Computed values

| formula | symmetry | functional | E_form [eV atom⁻¹] |
|---|---|---|---|
| Ca3V12O29(BO3) | P1 | HSE06 | -2.59 |
| Co₈CuLi₇C₃₂O₃₂ | R3m, #160 | r2SCAN | -0.81 |